A (110)-oriented surface of Zr<sub>3</sub>Ti<sub>2</sub>Ag (P4/mmm, no. 123) (10.8 Å thick film) was studied in GGA-PBEsol, where its computed VBM–CBM gap equals 0.0 eV.
Hf2NiZnN (P4/nmm) was studied in r2SCAN+SOC, where its computed VBM–CBM gap equals 0.0 eV.
Within GGA-PBEsol, a (11-20)-oriented surface of LiAuH<sub>2</sub> (R-3m, no. 166) (7.8 Å thick film) is found to have a computed VBM–CBM gap of 0.8 eV.
An ultrathin sheet of Sn<sub>2</sub>PtS<sub>6</sub> (R-3, no. 148) (1-layer) was studied in r2SCAN+D3(BJ), where its computed VBM–CBM gap equals 2.4 eV.
Within HISS, NbMnCoGa (F-43m, no. 216) (remark: doubtful) is found to have a computed VBM–CBM gap of 1.5 eV.
Within HSE, a (10-10)-oriented surface of β-strontium carbodiimide (R-3m, no. 166) (6.8 Å thick film) is found to have a computed VBM–CBM gap of 2.8 eV.
A (010)-oriented surface of VNiGe (Pnma, no. 62) (7.2 Å thick film) was studied in GGA-PBEsol, where its computed VBM–CBM gap equals 0.0 eV.
Within HISS, a (11-20)-oriented surface of LaCo<sub>2</sub> (P6/mmm, no. 191) (5.8 Å thick film) is found to have a computed VBM–CBM gap of 0.0 eV.